compound & system & method & remark & electron-impact ionization rate coefficient (Maxwellian electrons, kT = 2 eV) [m³/s] & electron-impact ionization rate coefficient (Maxwellian electrons, kT = 3 eV) [m³/s] & electron-impact ionization rate coefficient (Maxwellian electrons, kT = 5 eV) [m³/s] & electron-impact ionization rate coefficient (Maxwellian electrons, kT = 10 eV) [m³/s] \\
\hline
gaseous Si(NMe2)2(NEtMe) & name: bis(dimethylamido)(ethylmethylamido)silicon & binary-encounter-Bethe (BEB) theory on Hartree-Fock orbitals with an ωB97M-V threshold & not checked against measurements & 1.4e-15 & 7.4e-15 & 4e-14 & 2e-13 \\
gaseous GeH2(vinyl) & name: dihydrido(vinyl)germanium & binary-encounter-Bethe (BEB) theory on Hartree-Fock orbitals with an ωB97M-V threshold & not checked against measurements & 5.1e-16 & 3.1e-15 & 1.6e-14 & 7.4e-14 \\